Simulation summary

Crystal & Symmetry & Case & Method & Remark & Result \\
\hline
NH2 adsorbed on Ir(111) precovered with 7.8 F per nm² & - & 1.03 nm² cell & rev-vdW-DF2 & this method missed its lab check on clean surfaces & formation energy relative to NH3(g) and H2(g) -1.06 eV; change in adsorption energy relative to the clean surface (positive = weaker binding) -0.56 eV \\
cubic BAs & F-43m & Mo on B's site, charge -1, no free-carrier scattering, 1e20 defects/cm³ & PBEsol (partly with r2SCAN force constants) + T-matrix and Boltzmann transport & the same calculation in r2SCAN missed its lab check on dopants that give free carriers; from a small supercell, whose images affect the defect strongly & LTC at 300 K with a 20 nm boundary MFP 17.0 W/m-K; LTC at 300 K with a 100 nm boundary MFP 41.4 W/m-K; LTC at 300 K with a 1000 nm boundary MFP 73.8 W/m-K \\
the gas-phase dissociative electron attachment e⁻ + Si(OMe)2(OiPr) → Si(OMe)(OiPr)⁻ + OCH3 & - & - & r2SCAN-D4//ωB97X-D3(BJ) & not checked against measurements & thermochemical onset at 0 K 2.91 eV \\
initially pristine wurtzite-phase ZnO (10-10), with 3.0 O per nm² replaced by S & - & in-plane supercell area: 1.34 nm2 & r2SCAN+rVV10 & from a provisional projection & ⟨ICOHP⟩ of intact Zn–O back bonds, before modification, surface Zn sites taking up 1 added S -2.03 eV; mean ICOHP per intact Zn–O back bond in the modified surface, surface Zn carrying 1 added S -2.02 eV \\
stack of α-In2Se3-type In2S3 (fourfold side up), α-In2Se3-type In2S3 (fourfold side down) and α-In2Se3-type In2S3 (fourfold side up) (bottom to top) in AcBbA BcCaB CbAaC stacking & - & stacking sequence read from the bottom up, capital letters denote anions & r2SCAN+rVV10 & not checked against measurements & E_VBM − E_vac (top-side vacuum, k at 0.39 of Γ→K) -5.680 eV; projected weight of the highest-energy valence band state on layer 1 from the bottom 0.00 %; projected weight of the highest-energy valence band state on layer 2 from the bottom 50 %; projected weight of the highest-energy valence band state on layer 3 from the bottom 50 %; energy of the conduction band bottom at the zone centre with the top-side vacuum level set to zero -4.387 eV; layer 1 character of the conduction-band minimum (bottom layer = 1) 40 % \\
isolated slab with 6 metal-atom layers built from bulk non-polar Pbcn Hf0.5Zr0.5O2 in the (010) orientation & - & indexed with a = 4.9 Å, b = 5.7 Å, c = 5.2 Å, alternating Hf/Zr layers, coverage of 1 H2O per 26 Å² surface cell on each side & PBEsol on r2SCAN+rVV10 geometries & not checked against measurements & E(parent bulk) − E(monoclinic P21/c bulk) 146.2 meV per cation \\
gaseous NbOCl2⁺ & - & singlet, cation of: dichlorooxoniobium & ωB97X-D3(BJ) & - & ω_harm (mode 1 of 6, numbered by increasing wavenumber) 114 cm-1; ω_harm (mode 2 of 6, numbered by increasing wavenumber) 194 cm-1; ω_harm (mode 3 of 6, numbered by increasing wavenumber) 247 cm-1; ω_harm (mode 4 of 6, numbered by increasing wavenumber) 486 cm-1; ω_harm (mode 5 of 6, numbered by increasing wavenumber) 515 cm-1; ω_harm (mode 6 of 6, numbered by increasing wavenumber) 1134 cm-1 \\
gaseous [Ge(OH)2]2 & - & - & PBE0-D3(BJ) & - & dipole moment 2.38 D; HOMO level -6.89 eV; theoretical E_LUMO − E_HOMO 5.77 eV; vibrational zero-point energy 148.6 kJ mol⁻¹; S°(298 K) 393 J/(mol K); harmonic IR peak position of the most intense band 410 cm-1 \\
Al(acac)(CH3)2 on the Al/Ir-terminated IrAl(110) surface & - & acac: acetylacetonate & optB88-vdW//rev-vdW-DF2 & the same calculation in rev-vdW-DF2 missed its lab check; a bond is so stretched that an adsorbate may be little more than its pieces & adsorption energy, with more negative values meaning stronger binding -1.79 eV; ΔE_form (ref. Al(s), CH4(g), H2O(g), H2(g)) 2.52 eV \\
reaction [Pd(NH2OH)(H2O)3]²⁺ + NH2OH ⇌ [Pd(NH2OH)2(H2O)2]²⁺ + H2O in aqueous solution & - & ligand, in any protonation state: hydroxylamine & ωB97M-V/SMD//B3LYP-D4 with 12 explicit outer waters & this method missed its lab check; the method's mean absolute error on like measurements is 1.8 log units; a structure keeps a stray imaginary mode & log K for binding at 25 °C 9.7; standard-state reaction Gibbs free energy (25 °C) -55.6 kJ mol⁻¹ \\
InGaZnO4 & P2/m & Rh on Ga's site, Ga and Zn ordered in rows, charge +1, spin 1/2, about Cs symmetry, nucleus: In with 6 O at 2.16 to 2.23 Å, 4.98 Å from the atom with the most spin, mean of 2 alike & PBEsol on HSE06 geometries & the isotropic part lacks core polarization & indium-115 isotropic HFC constant 4.36 MHz; axial hyperfine parameter b for indium-115 (with A∥ = a + 2b) 0.21 MHz \\
Ti_Se in free-standing monolayer 1T-PtSe2 & - & - & r2SCAN+rVV10 & depends on the cell's size; the same atoms are lower as another defect; not checked against measurements & formation energy when neutral (from hcp Ti and solid Se) 0.68 eV \\
Si(110) with all other surface sites terminated by H & - & reaction CH3* + H* → CH4(g) (recombinative desorption) at two top atoms that surface each other across a trough (Si-CH3 and Ge-H), computational cell spanning 1.25 nm^2 & r2SCAN+rVV10 & its k-points omit Γ, so the gap may be too wide & energy of the slab's highest occupied state with respect to vacuum prior to reaction -5.17 eV; slab LUMO energy relative to vacuum before the reaction step -3.11 eV; ε_HOMO of the product slab relative to the vacuum level after removal of any volatile product -5.07 eV \\
[001]-axis Σ29(520) STGB in fcc-Rh & - & - & r²SCAN & - & r_void,max (void center to nearest nucleus) 2.16 Å \\
non-crystalline Ga2O3 & - & Ga atom (bonded to 5 O; 3.30 Å from the defect) at interstitial H (charge -1; as a hydroxyl; nearest metals Ga at 2.5 Å, Ga at 2.5 Å, Ga at 2.8 Å, Ga at 3.0 Å and Ga at 3.0 Å) & LAK on r2SCAN geometries & such values missed their lab check; a learned potential made the glass; metals trap two of the electrons, and in HSE06 such forms are almost never as stable as charge +1; includes a lasting rearrangement of the glass & C_Q (e²qQ/h) of ⁷¹Ga -6.9 MHz \\
reactant complex of the gas-phase reaction HfCp2Cl2 + Si(NH2)3 → HfCp2Cl + SiCl(NH2)3 & - & doublet; second reactant: a molecular model of a K centre, which is a threefold Si with an unpaired electron; surface modeled: silicon nitride & PW6B95-D3(BJ)//ωB97X-D3(BJ) & not checked against measurements; strong spin-orbit coupling is left out & ΔH(298 K) relative to separated reactants -33.0 kJ mol⁻¹ \\
SiFCH3* → CH3* + SiF* on W(110) & - & - & RPBE//rev-vdW-DF2 & not checked against measurements & energy of reaction with all species adsorbed separately -0.64 eV \\
polar orthorhombic (Pca21) ZrO2 with Se on 1.56% of the anion sites & - & no external stress, supercell composition Zr32O63Se & HSE06 & not checked against measurements & lattice parameter a 5.291 Å; lattice parameter b 5.083 Å; unit-cell parameter c 5.096 Å \\
amorphous multicomponent oxide with In, Ga and Zn cations in a mole ratio of 5:1:3 & - & In atom (bonded to 5 O at 2.02 to 2.28 Å), non-defective cell, melt-quench realization 4 & r2SCAN with semicore states & such values missed their lab check, which had only other elements; a learned potential made the glass & indium-115 quadrupolar coupling C_Q -170 MHz \\
5-layer stack of WSe2 in AbA CaC AbA BcB CaC stacking & - & stacking sequence read from the bottom up, capital letters denote anions & HSE06 on r2SCAN+rVV10 geometries & not checked against measurements & vacuum-aligned VBM at Γ (upper-side vacuum) -5.313 eV; projected weight of the highest-energy valence band state on layer 1 from the bottom 2 %; projected weight of the highest-energy valence band state on layer 2 from the bottom 11 %; projected weight of the highest-energy valence band state on layer 3 from the bottom 31 %; projected weight of the highest-energy valence band state on layer 4 from the bottom 42 %; projected weight of the highest-energy valence band state on layer 5 from the bottom 14 % \\
the reaction CH3CHO* → CH3CO* + H* on Cu(111) & - & - & r2SCAN+rVV10//rev-vdW-DF2 & the same calculation in rev-vdW-DF2 missed its lab check & forward barrier E_a,fwd, referenced to the adsorbed reactant 0.68 eV; apparent activation barrier, referenced to the gas-phase reactant 0.15 eV \\
gas-phase reaction Ga(SH)3 → Ga(SH)2 + SH & - & - & ωB97M-V//PBE0-D3(BJ) & not checked against measurements & reaction enthalpy for bond cleavage at 298 K 337.1 kJ mol⁻¹; Δ_rG (298 K, 1 bar) 290 kJ mol⁻¹; Δ_rG (500 K, 1 bar) 258 kJ mol⁻¹; Δ_rG (700 K, 1 bar) 226 kJ mol⁻¹ \\
reaction SiH3N(CH3)2* → N(CH3)2* + SiH3* on Si/Ti-terminated C54-TiSi2(131) (axes a < b < c) & - & - & optB88-vdW//rev-vdW-DF2 & not checked against measurements & energy of reaction with all species adsorbed separately -0.54 eV \\
α-cristobalite SiO2(101) surface with 4.9 single silanol groups per nm² & - & C atom (in C12H15HfO; bonded to 3 C and Hf; one of 2 alike) of the adsorbed product of the step O-Hf(MeCp)2(OMe)* + H2O + H2O → O-Hf(MeCp)2(OH)* + MeOH + H2O (earlier: Hf(MeCp)2Me(OMe) binds at O-H and loses Me as CH4), surface coverage 0.61 nm⁻² & HSE06 ΔSCF on r2SCAN+rVV10 geometries & not checked against measurements; the product may have lower forms & core-level C 1s binding-energy shift (relative to C bonded to 3 C and Hf in gaseous Hf(MeCp)2Me(OMe)) 0.54 eV \\
anatase-type TiO2 with Ti-site co-doping by 2 Al and 2 Ta per 8 formula units & - & lowest-energy config. found, stress σ = 0, s.g. C222, ideal anatase axes a ≤ b & PBEsol on r2SCAN+rVV10 geometries & not checked against measurements & a-axis Born effective charge averaged over the Al atoms 3.58 e; average Z*_bb(Al) 3.58 e; average dynamical effective charge of aluminum in the c direction 3.47 e; a-axis Born effective charge averaged over the O atoms -2.79 e; average Z*_bb(O) -2.79 e; average dynamical effective charge of oxygen in the c direction -2.54 e \\
an isolated pair of neutral Ga and Ru atoms & - & lowest electronic state found, head-on collision, by centre-of-mass energy & scalar-relativistic MP2 & not checked against measurements & distance of closest approach at 1 eV 1.778 Å; distance of closest approach at 3 eV 1.690 Å; distance of closest approach at 10 eV 1.527 Å; distance of closest approach at 30 eV 1.329 Å; distance of closest approach at 100 eV 1.076 Å \\
W replacing Co at the Σ11 (113)[1-10] STGB in fluorite-structure CoSi2 & - & areal solute density 1/0.94 nm⁻² & r²SCAN & not checked against measurements & segregation energy at the most stable site, relative to a substitutional site in bulk CoSi2 (negative = favorable segregation) -1.88 eV \\
gas-phase dissociative electron attachment e⁻ + Te(iPr)F → TeF + iPr⁻ & - & - & B2GP-PLYP-D3(BJ)//ωB97X-D3(BJ) & not checked against measurements & thermochemical onset at 0 K 2.49 eV \\
shorted capacitor of wurtzite Al0.67Sc0.33N (0001) on Ti-ended TiN(111) and under Al(111) & - & 8 cation planes thick, ordered alloy with zigzag chains of the rarer cation, rock-salt TiN and fcc Al strained to fit the film, abrupt single-domain model, polarized away from the top interface & LDA on r2SCAN+rVV10 geometries & not checked against measurements; the bottom electrode is strained by up to 5.6%; an electrode reconstructed & electric field across the film thickness (negative when opposing the polarisation) 3.6 MV/cm \\
otherwise H-covered Si(110) & - & band of the torsion of SiH bonded to Si (mixed with the wag of H bonded to two Si; one mode per cell) at the reacting site after the step Si2H5* → SiH* + SiH4(g) (at two bonded surface atoms (Si-Si2H5 and Si-H)), 1.3 nm² cell & PBEsol & not checked against measurements; the product may have lower forms; less sure, as it couples to atoms that were held & I_IR per cell (E ⊥ surface) 0.0 km/mol \\
CHNH2* → CHNH* + H* on Ru(10-15) & - & - & r2SCAN+rVV10//rev-vdW-DF2 & the same calculation in rev-vdW-DF2 missed its lab check & forward barrier E_a,fwd, referenced to the adsorbed reactant 0.72 eV \\
gas-phase reaction SiMe3(NMe2) + NH3 → SiMe3(NH2) + HNMe2 & - & - & ωB97M-V//PBE0-D3(BJ) & not checked against measurements & ΔH(298 K) of reaction 1.3 kJ mol⁻¹; Δ_rG (298 K, 1 bar) -6 kJ mol⁻¹; Δ_rG (500 K, 1 bar) -12 kJ mol⁻¹; Δ_rG (700 K, 1 bar) -18 kJ mol⁻¹ \\